Formula  Symmetry  Case  Theory  Surface energy [J m⁻²]
ScSnO2  R-3m  (01-18) surface  r²SCAN  0.73
BaAu2Zn2  P4/nmm  (112) face  r2SCAN+rVV10  0.85